DFT results

r2SCAN+rVV10 run on clean Si(111)-2×2 with adatoms, band of the wag of SiH2 bonded to Cl and Si (one mode per cell) at the reacting site after the step SiH2Cl2(g) → SiH2Cl* + Cl* (at an adatom and the nearest rest atom (bare Si and bare Si)), in-plane cell area of 1.5 nm² (remark: not checked against measurements; this method's intensities are noisy on Si and Ge, and weak ones by twofold or more; the product may have lower forms) finished: integrated IR absorption intensity per cell, polarised along the surface normal = 58 km/mol
rev-vdW-DF2 run on α-cristobalite SiO2(101) with 4.9 NH2 per nm², band of the wag of NH2 bonded to Hf and Si (the lower in wavenumber of 2 such; one mode per cell) at the reacting site after the step N-H* + HfCl4 → N-HfCl3* + HCl, 1.6 nm² cell (remark: not checked against measurements; one of several forms of this termination; the product may have lower forms) finished: integrated IR absorption intensity per cell, polarised along the surface normal = 6.0 km/mol